Calculations on a Zn atom (bonded to 4 O; 2.75 Å from the defect) at interstitial H (charge -1; as H on metal; nearest metals Ga at 1.6 Å, In at 2.6 Å, Zn at 2.7 Å, In at 3.4 Å and Ga at 3.6 Å) in amorphous InGaZnO4 of low density (4.75 g/cm³) with DFT-r2SCAN (remark: not checked against measurements; a learned potential made the glass; usually not the lowest form at this charge; without the cell's charged background, about 0.2 eV higher per unit of positive charge; with the core hole its sign may differ) yield a Zn 1s binding energy shift in the initial-state approximation, relative to the Zn mean in the pristine film of -0.43 eV and an initial-state contribution to the Zn 1s binding energy shift, referenced to the same atom with no defect present of 0.00 eV.